DFT results

Cd2Si2AsP3 in C2 | HSE06 | hole Fermi surface complexity factor (HSE06): 1.1 | hole mass m_h along the lowest-mass direction with the HSE06 hybrid functional: 0.22 m0 | HSE06-calculated hole mass m_h along the highest-mass direction: 0.77 m0 | HSE06 minimum direct VB1–VB2 splitting near the VBM: 0.21 eV | assured HSE06 complexity factor for holes: 1.0 | assured hole density-of-states effective mass (HSE06): 0.40 m0
Mn2VO5 in C2/m, temperature: 300 | Boltzmann equation in the hybrid HSE06 (remark: without scattering by spins) | average lattice thermal conductivity at 300 K from the Boltzmann transport equation (HSE06): 2.21 W m-1 K-1 | smallest principal value of the lattice thermal conductivity tensor at 300 K (HSE06): 1.40 W m-1 K-1 | maximum-to-minimum directional phonon thermal conductivity ratio at 300 K from HSE06: 1.93
CsGaS2-mC16 in C2/c | strained cells' levels (r2SCAN, without spin-orbit coupling) | deformation potential E_def of the valence band: 0.8 eV
CrTi3Te6 in C2/m | r²SCAN | bulk modulus B: 40 GPa